Within EAM (force field), Au3CuAg2 in C2/m (+3% strain applied along the [010] axis) is found to have a strain energy per atom of 2.395 meV atom⁻¹ and a tension-positive uniaxial stress of 1.641 GPa.

PbSnSeS in Pmm2 (+1% (100) biaxial strain) was studied in r2SCAN+rVV10+SOC, where its strain energy per atom equals 1.495 meV atom⁻¹ and its average in-plane stress (tensile positive) equals 0.872 GPa.